TM predicts that Pt3Cu in I4/mmm has a mean density of states in a window of roughly ±0.2 eV centred on EF of 1.249 states/eV per atom and a mean carrier speed at the Fermi energy of 2.593 10⁵ m/s.
rMS-RPBEl predicts that TiPt3 in I4/mmm has a mean density of states in a window of roughly ±0.2 eV centred on EF of 0.598 states/eV per atom and a mean carrier speed at the Fermi energy of 3.378 10⁵ m/s.
HISS predicts that Eu2Pd3 in Immm has a mean density of states in a window of roughly ±0.2 eV centred on EF of 0.249 states/eV per atom, a spin polarization near EF of -2.97 % and a largest local spin magnetic moment μ_spin of 6.980 μB.
GGA-PBEsol predicts that Cu (copper) (-1% uniaxial strain along [110]) has a mean density of states in a window of roughly ±0.2 eV centred on EF of 0.299 states/eV per atom, a mean carrier speed at the Fermi energy of 10.86 10⁵ m/s, a direction-averaged Drude plasma frequency of 9.094 eV, a ρ × λ (directional average) of 6.506 10⁻¹⁶ Ω m², an energy relative to the unstrained structure of 0.498 meV/atom and a σ (uniaxial, tension positive) of -1.547 GPa. In experiments on unstrained Cu (Fm-3m), the plasma energy is 8.76 eV (Drude fit to optical data).
HISS gives VPd7 in Fm-3m a mean density of states in a window of roughly ±0.2 eV centred on EF of 0.455 states/eV per atom, a spin polarization near EF of 64.92 % and a largest local spin magnetic moment μ_spin of 2.603 μB.
WC predicts that Hf2GaC in P63/mmc has a mean density of states in a window of roughly ±0.2 eV centred on EF of 0.293 states/eV per atom.
mBEEF gives MoCo2 in Cmcm (at 5 GPa) a mean density of states in a window of roughly ±0.2 eV centred on EF of 0.953 states/eV per atom.
r²SCAN predicts that B2 rhodium aluminide in Pm-3m (-2% biaxial strain in the (111) plane) has a mean density of states in a window of roughly ±0.2 eV centred on EF of 0.244 states/eV per atom, a mean carrier speed at the Fermi energy of 6.119 10⁵ m/s, an energy relative to the unstrained structure of 14.38 meV/atom and an avg. in-plane stress (+ = tension) of -8.884 GPa.